{"compound": "transition state of the gas-phase protolysis Rh(C2H4)2(acac) + N2H4 → Rh(NH2NH)(C2H4)2 + Hacac", "system": "singlet path; Hacac: acetylacetone (enol), acac: acetylacetonate", "method": "ωB97X-D3(BJ)", "breaking Rh–O bond length [angstrom]": 2.16, "Mayer bond order (MBO) of the Rh–O bond being broken": 0.19, "breaking H–N bond length [angstrom]": 2.40, "Mayer bond order (MBO) of the H–N bond being broken": 0.00, "r_Rh–N (forming bond) [angstrom]": 1.98, "Mayer bond order of the developing rhodium–nitrogen bond": 0.68}